{"compound": "IrCp(CO)2 adsorbed on Ir(211)", "method": "rev-vdW-DF2", "remark": "a pose with a barely broken bond is lower; some starts fell apart, so it may be short-lived", "shortest iridium-iridium bond from adsorbate to surface [Å]": 2.67, "nearest surface Ir distance from adsorbate C [Å]": 2.03, "longest carbon-carbon bond length in the adsorbate [Å]": 1.52, "longest iridium-carbon bond length in the adsorbate [Å]": 2.27, "longest carbon-oxygen bond length in the adsorbate [Å]": 1.18}